Calculated properties

amorphous SiO2 after drying, with exposed, strained Si and a free OH coverage of 1.4 per nm², reaction Ru(EtCp)2 → RuC14H17* + H* (Ru(EtCp)2 = bis(ethylcyclopentadienyl)ruthenium) at a full inhibitor layer of butanethiol (bound by BuSH → C4H9S* + H*; 0.7 per nm²), in-plane cell area 1.45 nm², pressure of the gas 10 Pa by transition-state theory on ωB97M-V//r2SCAN+rVV10 (remark: not checked against measurements; from a constrained structure, not a true saddle; one patch of a glass that a learned potential made; the slab has a lower form; with estimated vibrations) → kB T² d ln k/dT for the reaction from the adsorbed state at 250 °C 2.29 eV, log10 of the rate constant from the adsorbed state in s⁻¹ at 250 °C -11.0, base-10 logarithm of the reverse rate coefficient in s⁻¹ at 250 °C 1.2, log10 of the forward rate per site in s⁻¹ at 250 °C, ignoring the reverse reaction -15.9
bare TiN(100) slab, reaction MoO2Cl2 → MoO2Cl* + Cl* at a full inhibitor layer of 1,3-diisopropylimidazol-2-ylidene (bound by IiPr → C9H15N2* + ½ H2; 1.7 per nm²), in-plane cell area 1.78 nm², pressure of the gas 10 Pa by transition-state theory on r2SCAN+rVV10 (remark: not checked against measurements; from a constrained structure, not a true saddle; its electronic state is in doubt; with estimated vibrations) → kB T² d ln k/dT for the reaction from the adsorbed state at 400 °C 0.61 eV, log₁₀ of the Arrhenius prefactor for the surface reaction starting from the adsorbed state, in s⁻¹, at 400 °C 13.2, log10 of the rate constant from the adsorbed state in s⁻¹ at 400 °C 8.6, base-10 logarithm of the reverse rate coefficient in s⁻¹ at 400 °C 10.3, log10 of the forward rate per site in s⁻¹ at 400 °C, ignoring the reverse reaction 4.2
amorphous HfO2 with 6.7 OH per nm², carrying the product of O-H* + Mo(NtBu)2(NMe2)2 → O-Mo(NtBu)2(NMe2)* + HNMe2, reaction Mo(NtBu)2(NMe2)* + H2 → MoH(NtBu)(NHtBu)(NMe2)*, 2.39 nm² cell, gas at 10 Pa by transition-state theory on r2SCAN+rVV10 (remark: not checked against measurements; one patch of a glass that a learned potential made; other bonds change too; the reference surface relaxed to a lower form; with estimated vibrations) → kB T² d ln k/dT for the reaction from the adsorbed state at 250 °C 1.27 eV, log₁₀ of the Arrhenius prefactor for the surface reaction starting from the adsorbed state, in s⁻¹, at 250 °C 10.2, log10 of the rate constant from the adsorbed state in s⁻¹ at 250 °C -2.0, base-10 logarithm of the reverse rate coefficient in s⁻¹ at 250 °C 2.7, log10 of the forward rate per site in s⁻¹ at 250 °C, ignoring the reverse reaction -9.7
bare W(110), reaction MoCp2H2 → C10H11Mo* + H* (by C-H scission; MoCp2H2 = bis(cyclopentadienyl)dihydridomolybdenum) at a full inhibitor layer of butanethiol (bound by BuSH → C4H9S* + ½ H2; 6.1 per nm²), less one molecule per cell,, 1.48 nm² cell, gas at 10 Pa by transition-state theory on optB88-vdW//r2SCAN+rVV10 (remark: not checked against measurements; an unconfirmed saddle; the inhibitors move aside, over an unknown barrier; the reference layer relaxed to a lower form; with estimated vibrations) → kB T² d ln k/dT for the reaction from the adsorbed state at 250 °C 1.17 eV, log10 of the rate constant from the adsorbed state in s⁻¹ at 250 °C 1.0, base-10 logarithm of the reverse rate coefficient in s⁻¹ at 250 °C 8.3, log10 of the probability of reaction per gas-surface collision at 250 °C -10.2
bare Ru(0001), reaction Ru(EtCp)2 → C14H17Ru* + H* (by C-H scission; Ru(EtCp)2 = bis(ethylcyclopentadienyl)ruthenium) at a full inhibitor layer of pinacolborane (bound by HBpin → BC6H12O2* + ½ H2; 2.5 per nm²), less one molecule per cell,, 1.57 nm² cell, gas at 10 Pa by transition-state theory on optB88-vdW//r2SCAN+rVV10 (remark: not checked against measurements; an unconfirmed saddle; with estimated vibrations) → kB T² d ln k/dT for the reaction from the adsorbed state at 250 °C 0.27 eV, log10 of the rate constant from the adsorbed state in s⁻¹ at 250 °C 10.5, log10 of the probability of reaction per gas-surface collision at 250 °C -0.6
bare Cu(100), reaction HfCp(NMe2)3 → Hf(C5H5)(NMe2)2* + NMe2* (HfCp(NMe2)3 = (cyclopentadienyl)tris(dimethylamido)hafnium), 1.01 nm² cell, gas at 10 Pa by transition-state theory on optB88-vdW//r2SCAN+rVV10 (remark: r2SCAN+rVV10 missed its lab check on sticking probabilities; crowded by its periodic images; the adsorbed molecule has a nearly broken bond) → kB T² d ln k/dT for the reaction from the adsorbed state at 250 °C 0.75 eV, log10 of the rate constant from the adsorbed state in s⁻¹ at 250 °C 2.5, log10 of the forward rate per site in s⁻¹ at 250 °C, ignoring the reverse reaction 0.0